Computed values

amorphous SiO2 with 4.1 OH per nm², reaction Mo(CO)6 → Mo(CO)5* + CO at a full inhibitor layer of 2,2,6,6-tetramethyl-3,5-heptanedione (enol) (bound by Hthd + OH* → C11H19O2* + H2O; 1.4 per nm²), less one molecule per cell,, 1.45 nm² cell, gas at 10 Pa by transition-state theory on r²SCAN+rVV10 (remark: not checked against measurements; one patch of a glass that a learned potential made; the slab has a lower form; with estimated vibrations) => E_a for desorption of the gaseous product (Arrhenius, 250 °C) 0.18 eV, log10 of the prefactor of desorption of the gaseous product in s⁻¹ at 250 °C 13.5, decadic logarithm of the rate constant for release of the gaseous product from the surface in s⁻¹ at 250 °C 11.8